Calculated properties

When an ordered monolayer of the silanetriol C7H10O3Si (O-H* + R-Si(OH)3 → O-Si(OH)2R* + H2O, R = benzyl) on 4H-polytype SiC(0001) with every topmost Si atom bearing one OH (4.88 molecules per nm², 2 per cell) is calculated with rev-vdW-DF2 (remark: this kind of calculation missed its lab check; on the hexagonally stacked one of this polytype's two terraces; the silanes aren't cross-linked), the film thickness from the topmost atom of the uncoated substrate to the topmost atom of the monolayer, ignoring hydrogen is 7.1 Å.
We ran rev-vdW-DF2 on an ordered monolayer of the carboxylic acid C12H24O3 (R-COOH → RCOO* + ½ H2, R = 11-hydroxyundecyl) on clean Ni(111) (4.81 molecules per nm², 1 per cell) (remark: this kind of calculation missed its lab check) and found that its film thickness from the topmost atom of the uncoated substrate to the topmost atom of the monolayer, ignoring hydrogen is 14.9 Å.
When an ordered monolayer of the phosphonic acid C18H39O3P (R-PO(OH)2 → RPO3* + H2, R = octadecyl) on clean Al(111) (4.15 molecules per nm², 2 per cell) is calculated with rev-vdW-DF2 (remark: this kind of calculation missed its lab check), the film thickness from the topmost atom of the uncoated substrate to the topmost atom of the monolayer, ignoring hydrogen is 19.6 Å.
We ran rev-vdW-DF2 on an ordered monolayer of the thiol C8H18S (R-SH → RS* + ½ H2, R = octyl) on pristine (100) face of ZrN (3.82 molecules per nm², 2 per cell) (remark: this kind of calculation missed its lab check) and found that its film thickness from the topmost atom of the uncoated substrate to the topmost atom of the monolayer, ignoring hydrogen is 8.9 Å.
We ran rev-vdW-DF2 on an ordered monolayer of the phosphonic acid C4H11O3P (R-PO(OH)2 → RPO3H* + H*, R = butyl, H* on a surface anion) on uncoated rutile-phase GeO₂(110) (3.74 molecules per nm², 2 per cell) (remark: this kind of calculation missed its lab check; sensitive to the slab's thickness; a proton has passed between the heads, so the equation gives their average form) and found that its film thickness from the topmost atom of the uncoated substrate to the topmost atom of the monolayer, ignoring hydrogen is 6.0 Å.
We ran rev-vdW-DF2 on an ordered monolayer of the carboxylic acid C13H23F3O2 (R-COOH → RCOO* + H*, R = 12,12,12-trifluorododecyl, H* on a surface anion) on pristine (101̄0) face of AlN (4.32 molecules per nm², 2 per cell) (remark: this kind of calculation missed its lab check) and found that its film thickness from the topmost atom of the uncoated substrate to the topmost atom of the monolayer, ignoring hydrogen is 15.6 Å.
When an ordered monolayer of the sulfonic acid C8H18O3S (R-SO3H → RSO3* + H*, R = octyl, H* on a surface anion) on clean (11̄02) facet of α-phase Al₂O₃ (2.74 molecules per nm², 2 per cell) is calculated with rev-vdW-DF2 (remark: this kind of calculation missed its lab check), the film thickness from the topmost atom of the uncoated substrate to the topmost atom of the monolayer, ignoring hydrogen is 7.4 Å.
When an ordered monolayer of the alkene C12H7F17 (C-H* + R-CH=CH2 → C-CH2CH2R*, R = 1H,1H,2H,2H-perfluorodecyl) on H-saturated diamond(111) with a single H bonded to each surface C atom (3.04 molecules per nm², 1 per cell) is calculated with rev-vdW-DF2 (remark: this kind of calculation missed its lab check), the film thickness from the topmost atom of the uncoated substrate to the topmost atom of the monolayer, ignoring hydrogen is 12.6 Å.
When an ordered monolayer of the sulfonic acid C8H18O3S (R-SO3H → RSO3* + H*, R = octyl, H* on a surface anion) on pristine (001) facet of monoclinic-phase ZrO₂ (2.48 molecules per nm², 2 per cell) is calculated with rev-vdW-DF2 (remark: this kind of calculation missed its lab check; includes a rearrangement of the surface), the film thickness from the topmost atom of the uncoated substrate to the topmost atom of the monolayer, ignoring hydrogen is 6.8 Å.
We ran rev-vdW-DF2 on an ordered monolayer of the thiol C8H18S (R-SH → RS* + ½ H2, R = octyl) on clean Re(0001) (5.08 molecules per nm², 1 per cell) (remark: this kind of calculation missed its lab check) and found that its film thickness from the topmost atom of the uncoated substrate to the topmost atom of the monolayer, ignoring hydrogen is 11.3 Å.
When an ordered monolayer of the thiol C18H38S (R-SH → RS* + H*, R = octadecyl, H* on a surface anion) on pristine (100) face of MgO (3.25 molecules per nm², 2 per cell) is calculated with rev-vdW-DF2 (remark: this kind of calculation missed its lab check; protons moved, so the layer isn't quite the equation's product), the film thickness from the topmost atom of the uncoated substrate to the topmost atom of the monolayer, ignoring hydrogen is 15.4 Å.
We ran rev-vdW-DF2 on an ordered monolayer of the alcohol C4H10O (R-OH → RO* + ½ H2, R = butyl) on clean Rh(111) (4.02 molecules per nm², 1 per cell) (remark: this kind of calculation missed its lab check) and found that its film thickness from the topmost atom of the uncoated substrate to the topmost atom of the monolayer, ignoring hydrogen is 5.5 Å.